W₃Cr [Cmmm] / DFT-r2SCAN / energy of formation 0.14 eV/atom
Ca6PtAg [Amm2], +2.25% uniaxial strain along [010] / DFT-r2SCAN / lowest optical phonon at the zone centre (negative if imaginary) 55.99 cm⁻¹
CoMo₃ [Immm], +1% [001] uniaxial strain, lateral dimensions fixed / DFT-PBEsol / lowest optical phonon at the zone centre (negative if imaginary) 122.5 cm⁻¹
YAlOSe₂ [P4/nmm] / DFT-HSE06 / calculated band gap 2.17 eV
chalcopyrite CdSiAs₂ [I4̄2d], (100) in-plane biaxial strain of -1% / DFT-PBEsol (remark: without LO-TO splitting) / top optical phonon 386 cm-1
B2 RhIn, (001) in-plane biaxial strain of -3% / DFT-PBEsol (remark: doubtful) / energy relative to the unstrained cell -3.231 meV/atom
Sn₄Se₂STe [Cmmm], in the unit cell of Pb₄Se₂STe / DFT (LDA) (remark: without LO-TO splitting) / top optical phonon 151 cm-1
Zn5S2SeTe2 [R3m], +1% uniaxial strain along [1-100] / DFT-HSE06 / calculated band gap 1.26 eV
Hf₃PbO₈ [Immm], (001) in-plane biaxial strain of -2% / DFT-PBEsol / energy relative to the unstrained cell 17.14 meV/atom / mean in-plane stress, positive in tension -11.13 GPa
CsBC [P6̄m2] / DFT-PBEsol / energy of formation 0.67 eV/atom
Zn₄STe₃ [I4̄2m] / Stillinger-Weber (force field) / elastic constant C44 34.95 GPa / Poisson's ratio (Hill average) 0.333 / longitudinal speed of sound in a polycrystal 4.626 km/s / transverse speed of sound in a polycrystal 2.314 km/s / elastic Debye temperature 260.6 K
Mg₃SnS₄ [P4/mmm], sheared by +5.4% between the [100] and [001] axes / WC / density of states within about 0.2 eV of the Fermi level 0.022 states/eV per atom
Cs2HgPo2 [C2/m], +1% uniaxial strain along [001] / DFT-PBEsol (remark: without LO-TO splitting) / top optical phonon 170 cm-1
YInGe2O7 [C2] / PET-OMAD-S (machine-learned potential) / volume 13.4 Å³/atom
KLiMgSe2 [I-4m2] / DFT-HSE06 / density 3.003 g/cm³ / mean distance to the nearest neighbour 2.786 Å / lattice constant a 4.249 Å / lattice constant c 13.98 Å / mean distance from the K site to its 20 nearest neighbours 3.939 Å
MgGeP2O8 [C2/m], -1% uniaxial strain along [001] / B3PW91 / calculated smallest direct gap 5.848 eV